First-principles data

LaMo2Si2C [P4/mmm] was studied in PET-OMAD-S (machine-learned potential), where its lowest optical phonon at the zone centre (negative if imaginary) equals 112.4 cm⁻¹.